Simulation summary

compound	system	method	remark	result
amorphous oxide of In and Ga in the atomic ratio 1:2	O atom (bonded to 3 In; to 3 In and 1 Ga without the defect; 2.15 Å from the defect) at an O vacancy holding one H (charge +1; as H on metal; the missing O was bonded to 3 In and 1 Ga; nearest metals Ga at 1.9 Å, In at 2.1 Å, In at 2.3 Å, In at 2.7 Å and In at 3.6 Å)	r2SCAN	such values missed their lab check; a learned potential made the glass	¹⁷O quadrupole coupling constant (C_Q) 4.77 MHz; EFG tensor asymmetry 0.52
amorphous indium gallium zinc oxide with an atomic ratio of In:Ga:Zn = 1:2:1	O atom (bonded to 1 In, 1 Ga and 2 Zn; 2.95 Å from the defect) at an O vacancy holding one H (charge -1; as H on metal; the missing O was bonded to 2 In and 1 Ga; nearest metals Zn at 1.6 Å, Ga at 1.7 Å, In at 2.3 Å, In at 2.5 Å and In at 3.7 Å)	HSE06 on r2SCAN geometries	such values missed their lab check; a learned potential made the glass; metals trap two of the electrons, and in HSE06 such forms are almost never as stable as charge +1	¹⁷O quadrupole coupling constant (C_Q) 3.01 MHz